An Au_Sn center in tetragonal rutile tin dioxide (total magnetic moment 1 μB for q = 0 and 2 μB for q = -1) was studied in HISS (remark: the spin is unsure), where its mass-weighted displacement ΔQ between the charge states (0/-1) equals 1.83 amu^½ Å and its largest displacement of an atom between the charge states (0/-1) equals 0.15 Å.

sulfur-doped cubic BN (space group F-43m), 1.56% N-site substitution, 1.3×10²¹ cm⁻³ (periodic neutral impurities, r2SCAN lattice of the undoped host, spin-orbit coupling neglected) was studied in LAK on r2SCAN geometries (remark: the same calculation in HSE06 missed its lab check), where its theoretical change in the band gap on doping (between the host-like band edges) equals -0.169 eV.

Within r2SCAN+rVV10 with HSE06 band edges, a Si_Sb center in ordered Ga0.5Al0.5Sb (P-4m2, No. 115) (alloy with ordered site occupancies) (remark: this method missed its lab check) is found to have a highest stable charge of 0.00 e and a lowest stable charge of -1 e.

Within RPBE//rev-vdW-DF2, CH3 adsorbed on the Mo-precovered (19.4 nm⁻²), Si-terminated (112) surface of tetragonal MoSi2 (cell cross-section 1.24 nm^2) (remark: the same calculation in rev-vdW-DF2 missed its lab check on clean surfaces; the surface itself rearranges; the layer rearranges into a lower form than its reference) is found to have an adsorption energy (negative if bound) of -2.64 eV and a change in adsorption energy from the clean surface (positive if weaker) of -0.16 eV.

Within rev-vdW-DF2, the PtSSe-on-HfS2 bilayer, AbC AbC stacked, with the PtSSe layer ordered Se-Pt-S upward (stacking listed bottom to top, anions in uppercase, layers strained to a common in-plane lattice constant) (remark: not checked against measurements) is found to have an electrostatic potential step (vacuum above minus below) of -718.3 mV, an interlayer shear mode of rigid layers of 17.2 cm-1 and an interlayer breathing mode of rigid layers of 28.9 cm-1.

Within HSE06 ΔSCF on r2SCAN+rVV10 geometries, a W atom (bonded to 6 F, and to N of the surface) of intact adsorbed WF6 on amorphous Si3N4 (F: 4.3 nm⁻², NH: 4.3 nm⁻²) (surface coverage 0.86 nm⁻²) (remark: not checked against measurements; one small patch, and a learned potential made the glass; the surface is metastable, as it has a lower form; at best metastable, as a reacted form is lower; less sure, as electrons probably drifted into a level that the hole pulls down; less sure for a transition metal in a compound) is found to have a core-level W 4f7/2 binding-energy shift (relative to W bonded to 6 F in gaseous WF6) of -3.26 eV.

the reaction Cu(hfac)(cod)(g) + 1/2 N2H4(g) → Cu(s) + Hhfac(g) + cod(g) + 1/2 NHNH(g) (Hhfac: hexafluoroacetylacetone (enol), cod: 1,5-cyclooctadiene, hfac: hexafluoroacetylacetonate) was studied in optB88-vdW//rev-vdW-DF2 (remark: this method missed its lab check, putting depositions too far uphill), where its electronic reaction energy equals 0.75 eV, its reaction free energy with each gas at 1 bar (200 °C) equals -0.17 eV, its reaction free energy with each gas at 1 bar (300 °C) equals -0.35 eV and its reaction free energy with each gas at 1 bar (400 °C) equals -0.51 eV.

Within CCSD(T) with measured sublimation enthalpies, the reaction NiCp2(g) + 5 N2H4(g) → Ni(s) + 10 HCN(g) + 10 H2(g) is found to have a reaction enthalpy at 298 K of 5.62 eV.

An In atom (bonded to 5 O; 2.52 Å from the defect) at an O vacancy with one H 2.6 Å away (charge -1; as H on metal; the missing O was bonded to 4 In; the metals nearest to the vacant site are In at 1.8 Å, In at 2.1 Å, In at 2.3 Å, In at 3.0 Å and In at 3.9 Å) in non-crystalline In2O3 was studied in r2SCAN (remark: such values missed their lab check, which had only other elements; a learned potential made the glass; it may ionize in a larger cell; metals trap two of the electrons, and in HSE06 such forms are almost never as stable as charge +1), where its quadrupole coupling C_Q of ¹¹⁵In equals -187 MHz and its field-gradient asymmetry η equals 0.49.

Within PBEsol, rs-ZnO with 4.17% Al and 2.08% charge-compensating vacancies on the cation sites (fully relaxed, single Zn45Al2O48 SQS) (remark: the same calculation in r2SCAN+rVV10 missed its lab check) is found to have an energy relative to the wurtzite phase of 189.0 meV per formula unit.

Within r2SCAN+rVV10, an F atom (bonded to 4 La of the surface) of reacted MoF6 (split into F5MoO (with O from the slab, on La) and F (on La)) on clean (0001) surface of hexagonal La2O3 (surface coverage 0.83 nm⁻²) (remark: other products may be lower) is found to have a shortest bond length F-La (to the surface) of 2.46 Å, a longest bond length F-La (to the surface) of 2.56 Å and a height above the adsorbate-free surface's top heavy atom of -1.0 Å.

polar o-HfO2 co-doped on the cation sublattice with Ca (3.12%) and W (3.12%) (fully relaxed, single Hf30CaWO64 SQS) was studied in PBEsol (remark: not checked against measurements), where its Hill bulk modulus equals 208 GPa and its Hill shear modulus equals 108 GPa.

In substituted at the Ta position in non-crystalline TaB2 (averaged over the different sites) was studied in RPBE on r2SCAN geometries (remark: not checked against measurements; a learned potential made the glass; sites were chosen for an easy hop of the host's atom), where its binding energy to a neighbouring Ta vacancy (positive if they attract) equals 0.48 eV.

Be on Pd's site in amorphous Pd80Si20 (mean over sites) was studied in r2SCAN (remark: this method missed its lab check; a learned potential made the glass; some hops differ from the host atom's; only 2 sites gave a value; sites were chosen for an easy hop of the host's atom), where its activation energy of the vacancy hop relative to Pd's own (barrier difference less binding) equals 0.02 eV.

the product complex of the gas-phase ligand exchange PtH2(CH3)Cp + AlH3 → PtH3Cp + AlH2(CH3) (spin-zero state) was studied in ωB97X-D3(BJ), where its entropy at 298 K and 1 bar relative to the separated reactants equals -136.4 J/(mol K), its Pt-Al distance (additional bond between the two reactants) equals 2.77 Å, its Pt-Al Mayer bond order (additional bond between the two reactants) equals 0.33 and its total Hirshfeld charge on the first reactant's atoms equals 0.16 e.

A surface O atom (bonded to 3 Zr, and to Al of the adsorbate; 0.8 Å below the adsorbate-free surface's top heavy atom) beside intact adsorbed AlCl3 on hydroxylated (-111) face of monoclinic-phase ZrO2 bearing 4.5 bridging OH groups per square nanometer (surface coverage 0.75 nm⁻²) was studied in r2SCAN ΔSCF on r2SCAN+rVV10 geometries (remark: its lab check passed, but had no case like this; a bond of the surface opens), where its core-level O 1s binding energy (from the vacuum level of the adsorbate-free surface, calibrated to one measured line) equals 534.83 eV, its core-level O 1s binding-energy shift (relative to the substrate's own line) equals 0.17 eV, its initial-state part of the O 1s shift (relative to the substrate's own line) equals -0.03 eV and its final-state (screening) part of the O 1s shift (relative to the substrate's own line) equals 0.20 eV.